{"formula": "gaseous RuCl(CO)", "case": "name: carbonylchlororuthenium", "xc": "ωB97M-V//ωB97X-D3(BJ)", "remark": "not checked against measurements; a ground state's spin is unsure", "vertical ionization energy [eV]": 9.38, "adiabatic ionization energy [eV]": 8.45, "vertical electron affinity [eV]": 2.25, "adiabatic electron affinity [eV]": 2.43}
{"formula": "GaAs (F-43m) with S on 3.7% of the As sites (8.1×10²⁰ cm⁻³)", "case": "periodic array of neutral dopants, at the undoped r2SCAN lattice", "xc": "r2SCAN", "remark": "rough, as the carriers share unlike valleys", "mean linear lattice strain if the cell were freed [%]": 0.116, "linear lattice strain per dopant density [Å³]": 1.43}
{"formula": "N on O's site in amorphous In-Ga-Zn oxide (In:Ga:Zn = 1:1:2)", "case": "at an O site originally bonded to Ga at 1.86 Å, Ga at 1.88 Å, Zn at 1.99 Å", "xc": "HSE06", "remark": "a learned potential made the glass; not checked against measurements, and a related check on crystals missed; a single hole may be bound too weakly; one site in one model; includes a lasting rearrangement of the glass", "transition level below conduction band (+1/0) [eV]": 1.59, "transition level above valence band (+1/0) [eV]": 0.84}
{"formula": "bare Ru(0001) versus methylated amorphous SiO2 (a model of SiOCH), with 2.8 Si-CH3 and 1.4 OH per nm²", "case": "initial uptake of (ethylcyclopentadienyl)(pyrrolyl)ruthenium after the inhibitor bis(dimethylamino)dimethylsilane (100 Pa; a full layer wherever it stays), precursor at 10 Pa", "xc": "transition-state theory on rev-vdW-DF2//r2SCAN+rVV10 (no better than guessing on published processes)", "remark": "this method missed its lab check on sticking probabilities; first steps on ideal surfaces, not a film's selectivity; one patch of a glass that a learned potential made; the slab may have a lower form; this approach missed its lab check on selectivity; uptake on Ru(0001) may be too high; uptake on SiOCH is rough", "log10 of the uptake rate on Ru(0001) over that on SiOCH (150 °C)": 2.8, "log10 of the uptake rate on Ru(0001) over that on SiOCH (250 °C)": 1.3, "log10 of the uptake rate on Ru(0001) over that on SiOCH (350 °C)": 0.6}